Compound & Case & Functional & Energy of mixing from NbWS2Se2 and NbWS2Te2 as such sheets [meV/atom] \\
\hline
WNbS$_{2}$TeSe & 2D form & MACE-MPA-0 (machine-learned potential) & -9.734 \\